{"compound": "cuprite (cuprous oxide)", "system": "[001] axis strained uniaxially by +0.75%", "method": "LDA+U", "lowest ω_opt(Γ) (< 0 if imaginary) [cm-1]": 62.88}
{"compound": "TlGaBi2", "space_group": "P4/mmm", "system": "on the lattice of TlInBi2", "method": "WC", "remark": "doubtful: the k-mesh, or the interpolation on it, may be too coarse", "DOS near E_F (about ±0.2 eV) [states/eV per atom]": 0.510, "mean Fermi velocity ⟨v_F⟩ [10⁵ m/s]": 6.719}